Compound & Case & Method & Remark & Result \\
\hline
pristine bixbyite In$_2$O$_3$(111) surface & ligand transfer O* + MoF6 → O-MoF5* + F*, which hands F to a top In atom (originally bonded to 5 O), 1.78 nm² cell & rev-vdW-DF2//r2SCAN+rVV10 & not checked against measurements; a halogen has also taken the site of a surface O & reaction energy from the separated reactants to the product, at the best site found -2.80 eV \\
SiH$_3$CH$_3$* → CH$_3$* + SiH$_3$* on Si-terminated TaSi$_2$(10$\bar{1}$2) with 11.8 preadsorbed Si atoms/nm² & 1.53 nm² cell & r2SCAN+rVV10//rev-vdW-DF2 & not checked against measurements & ΔE$_{rxn}$ (species adsorbed separately) -1.38 eV \\
dissociation of adsorbed RuO$_3$(OH) into adsorbed RuO$_4$ and H on the Al/Ru-terminated RuAl(110) surface & - & r2SCAN+rVV10//rev-vdW-DF2 & this method puts whole depositions too far uphill; the slab's lower magnetic state isn't used & ΔE$_{rxn}$ (species adsorbed separately) -0.78 eV \\
fivefold site of ScF$_3$(100) & ligand transfer F* + BCl3 → Cl* + BFCl2, which hands Cl to a top Sc atom (originally bonded to 5 F; already with 2 Cl in place of as many F), 1.62 nm² cell & HSE06-D3(BJ)//r2SCAN+rVV10 & not checked against measurements; other bonds change too & net reaction energy including product desorption, relative to the separated reactants -0.71 eV; energy of reaction from the isolated reactants to the adsorbed products, without desorption -1.96 eV; product desorption energy 1.25 eV \\
Si(100)(2×1) with two H atoms per dimer (one on each Si) & etch step F2(g) → F (on the site's neighbour Si) + F (on the site's neighbour Si), with the surface's Si-Si and Si-Si parted (the first reaction of F2 near the C-Si back bond of (*Si)2(*SiH)CH; C in place of the reacting Si atom), 1.18 nm² cell & r2SCAN+rVV10 & not checked against measurements & product energy minus the sum of the isolated reactant energies -5.70 eV \\
surface reaction HfI$_4$* + SiCl$_3$* → HfI$_3$* + SiCl$_3$I* on the Si-terminated HfSi(210) surface (axes b < c < a) & - & optB88-vdW//rev-vdW-DF2 & this method puts whole depositions too far uphill; an adsorbate has partly split & ΔE$_{rxn}$ (species adsorbed separately) 0.99 eV \\
reaction Al(hfac)(CH3)2* → Al(hfac)(CH3)* + CH3* on Al/Cu-terminated η2-CuAl(001) (axes b < c < a) & hfac: hexafluoroacetylacetonate & RPBE//rev-vdW-DF2 & this method puts whole depositions too far uphill & ΔE$_{rxn}$ (species adsorbed separately) -0.76 eV \\
reaction Ni(Cp)* + H* → Ni* + CpH* on Al-terminated NiAl(100) & - & optB88-vdW//rev-vdW-DF2 & this method puts whole depositions too far uphill & ΔE$_{rxn}$ (species adsorbed separately) -0.05 eV \\
AlH$_2$(CH$_3$)* → AlH(CH$_3$)* + H* on θ-CuAl$_2$(101) (Al/Cu-terminated) & - & rev-vdW-DF2 & this method puts whole depositions too far uphill & ΔE$_{rxn}$ (species adsorbed separately) -0.10 eV \\
dissociation of adsorbed CH$_3$F into adsorbed CH$_3$ and F on Ir(100) & - & rev-vdW-DF2 & not checked against measurements & ΔE$_{rxn}$ (species adsorbed separately) -0.79 eV \\
amorphous-phase SnO$_2$ & reaction Sn-O + H2O → Sn-OH + H-O of one molecule with one Sn-O bond, at one 2.04 Å bond picked as typical, with the attacked Sn bonded to 7 O, and the leaving O to 3 Sn at angles of 109° and 133° to the bond & rev-vdW-DF2 on r2SCAN+rVV10 geometries & the same calculation in r2SCAN+rVV10 missed its lab check on reaction energies; a learned potential made the glass; other bonds change too; the search is unsure in glasses with a metal & reaction energy relative to the gas-phase molecule and the pristine glass (negative = exothermic) 1.30 eV \\
Si(CH$_3$)$_2$(OC(CH$_3$)(CHC(CH$_3$)(O)))* → acac* + Si(CH$_3$)$_2$* on Pt(111) & acac: acetylacetonate & rev-vdW-DF2 & not checked against measurements & ΔE$_{rxn}$ (species adsorbed separately) 0.55 eV \\
amorphous InGaZnO4 with 6.9 OH per nm² & reaction OH* + H2S → SH* + H2O (surface group's replacement), 1.16 nm² cell & RPBE//r2SCAN+rVV10 & not checked against measurements; one patch of a glass that a learned potential made; other bonds change too & energy of the separated products relative to the separated reactants 0.03 eV; E(adsorbed products before desorption) − E(separated reactants) -0.30 eV; desorption energy of the gas-phase product 0.33 eV \\
decomposition of CH$_3$C(C)NCCHN* to CH$_3$C(C)NC* + HCN* on the (110) face of CoAl terminated by both aluminum and cobalt and carrying 14.3 Al adatoms per square nanometer & 0.91 nm² cell & r2SCAN+rVV10//rev-vdW-DF2 & not checked against measurements; an adsorbed state may be short-lived; the slab's lower magnetic state isn't used & ΔE$_{rxn}$ (species adsorbed separately) 0.95 eV \\
SiBrN(CH$_3$)$_2$* → SiN(CH$_3$)$_2$* + Br* on the Si-terminated Mo$_5$Si$_3$(110) surface & - & optB88-vdW//rev-vdW-DF2 & not checked against measurements & ΔE$_{rxn}$ (species adsorbed separately) -0.65 eV \\
H/Ge(110) & reaction H* + H* → H2(g) (recombinative desorption) at two top atoms that face each other across a trough (Ge-H and Ge-H), 1.36 nm² cell & r2SCAN+rVV10 & not checked against measurements & E$_{rxn}$ to fully separated products 1.65 eV; reaction energy with products still adsorbed 1.63 eV; desorption energy of the gaseous product 0.02 eV \\
unpassivated GaAs(110) surface & etch step (*AsH)(*F)GaF2 → the surface without it + GaF3(g) (GaF3 leaving; once the site has reacted with 3 HF), 1.35 nm² cell & RPBE//r2SCAN+rVV10 & not checked against measurements; it's only for a move to another site & ΔE$_{rxn}$ to the adsorbed (pre-desorption) products 0.01 eV \\
amorphous SrTiO3 & reaction Sr-O + H2 → Sr-H + H-O of one molecule with one Sr-O bond, lowest found in a search over such bonds & rev-vdW-DF2 on r2SCAN+rVV10 geometries & the same calculation in r2SCAN+rVV10 missed its lab check on reaction energies; a learned potential made the glass; the search is unsure in glasses with a metal; reducing the cations instead may be far more favourable; the attacked bond doesn't fully break & reaction energy relative to the gas-phase molecule and the pristine glass (negative = exothermic) 0.22 eV \\
reaction between adsorbed Al(N(CH$_3$)$_2$)3 and adsorbed NiCl$_2$ yielding Al(N(CH$_3$)$_2$)3Cl and NiCl adsorbates on aluminum-terminated Ni$_2$Al$_3$(10$\bar{1}$1) & - & RPBE//rev-vdW-DF2 & this method puts whole depositions too far uphill & ΔE$_{rxn}$ (species adsorbed separately) 0.57 eV \\
bare MgO(100) & ligand transfer O* + PF5 → O-PF4* + F*, which hands F to a top Mg atom (originally bonded to 5 O), 1.41 nm² cell & HSE06-D3(BJ)//r2SCAN+rVV10 & not checked against measurements; includes a rearrangement of the surface & reaction energy with the separated reactants as the zero of energy -0.66 eV \\
amorphous Hf2Si2O5N2 & reaction Hf-O + NH3 → Hf-NH2 + H-O of one molecule with one Hf-O bond, at one 2.02 Å bond picked for a low transition state, with the attacked Hf bonded to 6 O, and the leaving O to 2 Hf at an angle of 104° to the bond & rev-vdW-DF2 on r2SCAN+rVV10 geometries & the same calculation in r2SCAN+rVV10 missed its lab check on reaction energies; a learned potential made the glass; other bonds change too; the search is unsure in glasses with a metal; includes a lasting rearrangement of the glass & reaction energy relative to the gas-phase molecule and the pristine glass (negative = exothermic) -0.81 eV \\
ligand dissociation step Rh(acac)(CO)(ad) → acac(ad) + Rh(CO)(ad) on the (100) facet of Rh & acac: acetylacetonate & RPBE//rev-vdW-DF2 & this method puts whole depositions too far uphill & ΔE$_{rxn}$ (species adsorbed separately) 0.32 eV \\
(0001) surface of α-Al$_2$O$_3$, hydroxylated with 15.3 bridging OH per nm² & reaction O-H* + (O)2TaCl3* → (O)3TaCl2* + HCl (later ligand exchange; following O-H* + TaCl5 → O-TaCl4* + HCl and then O-H* + O-TaCl4* → (O)2TaCl3* + HCl; the grafted Ta is bonded to two O and one OH of the surface), 1.37 nm² cell & RPBE//r2SCAN+rVV10 & not checked against measurements & energy of the separated products relative to the initial state 0.71 eV; ΔE$_{rxn}$ to the adsorbed products, prior to product desorption 0.69 eV; desorption energy of the gas-phase product 0.03 eV \\
amorphous Si$_3$N$_4$ with NH$_2$ and NH surface densities of 4.3 and 4.3 nm⁻² & etch step (*N)3SiF + HF(g) → (*N)2SiF2 + *NH (HF breaking the Si-N back bond, with a neighbouring group of the surface as the proton's relay), at the Si that starts bonded to F at 1.60, N at 1.73, N at 1.76 and N at 1.78 Å, whose 1.78 Å bond breaks, 1.16 nm² cell & RPBE//r2SCAN+rVV10 & not checked against measurements; its edge-sharing tetrahedra may be unusually reactive; one patch of a glass that a learned potential made; one site of one small amorphous model; the surface is metastable, as it has a lower form & product energy minus the sum of the isolated reactant energies -1.58 eV \\
organosilica glass (SiCOH) with equimolar CH3 and Si (model composition Si$_{22}$C$_{22}$O$_{33}$H$_{66}$) & reaction Si-CH3 + H2S → Si-SH + CH4 of one molecule with one Si-CH3 bond, at one 1.85 Å bond picked as typical, with the attacked Si bonded to 3 O and 1 C, and the leaving C to 3 H and 1 Si at angles of 110°, 111° and 112° to the bond & rev-vdW-DF2 on r2SCAN+rVV10 geometries & the same calculation in r2SCAN+rVV10 missed its lab check on reaction energies; the glass is a bond-switching model & reaction energy ΔE (from the isolated molecule and bare glass, byproduct released as gas, negative if favorable) -0.69 eV \\
reaction Zr(CH3)2Cp2* → Zr(CH3)2(Cp)* + (Cp)* on Si-terminated ZrSi2(021) (axes c < a < b) & - & r2SCAN+rVV10//rev-vdW-DF2 & this method puts whole depositions too far uphill & ΔE$_{rxn}$ (species adsorbed separately) -0.30 eV \\
the reaction Co(CH3CH(CH3)NC(CH2)NCH(CH3)CH3)(iPr-amd)* → Co(iPr-amd)* + CH3CH(CH3)NC(CH2)NCH(CH3)CH3* on Co/Si-terminated CoSi2(110) & iPr-amd: N,N'-diisopropylacetamidinate & rev-vdW-DF2 & this method puts whole depositions too far uphill & ΔE$_{rxn}$ (species adsorbed separately) -2.59 eV \\
borosilicate glass with four B to 15 Si (modelled as Si30B8O72) & reaction B-O + HCl → B-Cl + H-O of one molecule with one B-O bond, at one 1.37 Å bond picked for a low product, with the attacked B bonded to 3 O, and the leaving O to 2 B at an angle of 130° to the bond & r2SCAN on r2SCAN+rVV10 geometries & the same calculation in r2SCAN+rVV10 missed its lab check on reaction energies; the glass is a bond-switching model & reaction energy relative to the gas-phase molecule and the pristine glass (negative = exothermic) -0.20 eV \\
Cl-terminated Si$_{0.5}$Ge$_{0.5}$(100)-(2×1) with one Cl per dimer atom & etch step (*Si)GeCl3 + *Ge-Cl → *Si + *Ge + GeCl4(g) (GeCl4 leaving, with a neighbour's Cl; once the site has reacted with 2 Cl2), at the Ge that starts bonded to Cl at 2.18, Cl at 2.18, Cl at 2.19, Cl at 2.78 and Si at 2.53 Å, whose 2.53 Å bond breaks, 1.22 nm² cell & r2SCAN+rVV10 & not checked against measurements; includes the strain of a crowded layer; may include the relief of strain in an etched pit; one random arrangement of the alloy & ΔE$_{rxn}$ to the adsorbed (pre-desorption) products -0.77 eV \\
amorphous LaAlO3 & reaction La-O + H2 → La-H + H-O of one molecule with one La-O bond, at one 2.5 Å bond picked as typical, with the attacked La bonded to 8 O, and the leaving O to 1 Al and 3 La at angles of 92°, 98° and 104° to the bond & PBE0-D3(BJ) on r2SCAN+rVV10 geometries & the same calculation in r2SCAN+rVV10 missed its lab check on reaction energies; a learned potential made the glass; other bonds change too; the search is unsure in glasses with a metal; includes a lasting rearrangement of the glass & reaction energy relative to the gas-phase molecule and the pristine glass (negative = exothermic) 1.55 eV \\
Langmuir–Hinshelwood step Si$_2$H$_6$* + Cl* → SiH$_3$SiH$_2$* + HCl* on the (321) surface of Mo precovered with 7.2 Cl per nm² & 1.11 nm² cell & rev-vdW-DF2 & not checked against measurements; the layer rearranges into a higher form than its reference, and a lower one may exist; an adsorbed state may be short-lived; it may split as it lands; an adsorbate has partly split & ΔE$_{rxn}$ (species adsorbed separately) 0.60 eV \\
dissociation of adsorbed MoF$_5$ into adsorbed MoF$_4$ and F on Mo/Si-terminated tetragonal MoSi$_2$(110) & - & optB88-vdW//rev-vdW-DF2 & this method puts whole depositions too far uphill & ΔE$_{rxn}$ (species adsorbed separately) -0.63 eV \\